Computed values

compound	symmetry	theory	remark	bulk modulus K [GPa]
Rb2TeCl4I2	I4/m	DFT (PBEsol)	-	10
Ca4LaY3Ir4Zn4	C2	SevenNet-l3i5 (machine-learned potential)	-	64
LaCu2Au	Cmcm	DFT (PBEsol)	-	86
SrMg5SeS5	P1	PET-OMAD-S (machine-learned potential)	-	67
Ta2Pd4Ag2Hg	Cm	PET-OMAD-S (machine-learned potential)	-	182
Mg2Cd3SSe4	R3m	DFT (PBEsol)	-	51
KRbCd2Ir2Cl12	C2	PET-OMAD-S (machine-learned potential)	-	18
Ni2V2O7	C2/c	MACE-MPA-0 (machine-learned potential)	not the ground state	45
Zr2CoRh2Ni3	F222	PET-OMat-S (machine-learned potential)	-	178
Ga6P5As	C2	DFT (PBEsol)	-	82
ScFe2Pt9	P4/mmm	DFT (PBEsol)	not the ground state	247
NbMoW2	Imm2	DFT (PBEsol)	-	276